First-principles data

crystal; space group; case; functional; remark; work function [eV]; measured
Ca3Ag2; P4/mbm; (100) surface, 16.0 Å film; r2SCAN meta-GGA; -; 2.89; -
Zn2Cu4Y; I4/mmm; (100) surface, 6.4-Å-thick slab; HISS; -; 4.03; -
TiPtAu; -; (001) film, about 8 Å thick (on the ordered crystal's own axes); r2SCAN meta-GGA; -; 5.05; -
YB6; Pm-3m; (110) surface, 8.6-Å-thick slab; r2SCAN+SOC; -; 5.25; YB6 (Pm-3m): work function = 2.2 eV (apparent (Richardson) work function, thermionic emission)
NiCoZr4; I422; (100) surface, 6.3-Å-thick slab; HSE06 hybrid DFT; -; 2.89; -
CoFe2; P-6m2; (11-20) surface, 4.9-Å-thick slab; HSE06 hybrid DFT; doubtful; 4.11; -
Zn2BaSb2; -; thin film exposing the (100) face, ca. 13 Å thick, in the ordered crystal's own setting, outermost Zn sites occupied by Cu; r2SCAN meta-GGA; -; 3.93; -
CaSn2; R-3m; (11-20) surface, 4.4 Å film; r2SCAN meta-GGA; -; 3.47; -
AlCuNi2; I-4m2; (100) surface, 5.3-Å-thick slab; r2SCAN meta-GGA; -; 4.64; -
Sn4AuNi; P21/c; (010) surface, 12.7-Å-thick slab; GGA-PBEsol; -; 4.37; -
VTi4Ge3; I4/mcm; (101) surface, 6.6-Å-thick slab; DFT-LDA; -; 3.90; -
W3Te4; -; (10-11) film, about 14 Å thick, with Se for the outermost Te; r2SCAN meta-GGA; -; 4.94; -
PdTiSi; Pnma; (001) surface, 3.7-Å-thick slab; GGA-PBEsol; -; 3.89; -
In2Ti5Sb; I4/mmm; (100) surface, 4.1-Å-thick slab; r2SCAN meta-GGA; -; 4.11; -
Bi2GaZr6; P-62m; (10-10) surface, 13.3-Å-thick slab; HSE06 hybrid DFT; -; 3.48; -
Sn2Au3Pd4; C2/m; (010) surface, 4.1-Å-thick slab; HISS; -; 4.89; -
Sc4Rh3Cu; P4/mmm; (110) surface, 9.0 Å film; r2SCAN+SOC; -; 3.90; -
WYO4; C2/c; (010) surface, 5.5-Å-thick slab; GGA-PBEsol; doubtful: the cell's symmetry or starting geometry may have kept it from a lower structure; 3.38; -
Zn3Ni7; C2/m; (010) surface, 3.6-Å-thick slab; r2SCAN meta-GGA; doubtful; 4.65; -
PtRu2Ti3; P4/mmm; (101) surface, 5.9-Å-thick slab; r2SCAN meta-GGA; -; 3.77; -
Ga3Rh; P42/mnm; (100) surface, 16.2-Å-thick slab; HSE06 hybrid DFT; -; 4.58; -
Al4NiLa2Ge2; I4/mmm; (101) surface, 4.1-Å-thick slab; HSE06 hybrid DFT; -; 3.39; -
ZnAuYLa; P4mm; (110) surface, 5.1-Å-thick slab; vdW-DF-C09; -; 2.32; -
CoTi6S2; P-62m; (10-10) surface, 5.8-Å-thick slab; GGA-PBEsol; -; 3.81; -
Y3Te2Se; I4/mmm; (001) surface, 9.1-Å-thick slab; r2SCAN+SOC; doubtful; 2.98; -
Pd2PtTe6; R-3; (10-10) surface, 8.1-Å-thick slab; DFT-LDA; -; 5.09; -
VNiSi; Pnma; (100) surface, 11.8 Å film; r2SCAN meta-GGA; -; 4.86; -
Pd4As; P-421c; (001) surface, 11.3-Å-thick slab; HSEsol; -; 4.90; -
ZnRuBaP; P4/nmm; (100) surface, 5.9-Å-thick slab; BEEF-vdW; -; 3.41; -
Cu4Ni2Ca; I4/mmm; (101) surface, 11.3-Å-thick slab; DFT-LDA; -; 4.85; -
LaAu6; C2/c; (010) surface, 7.8 Å film; r2SCAN+SOC; -; 4.10; -
GaO; Imm2; (110) surface, 8.6 Å film; SG4; -; 4.91; -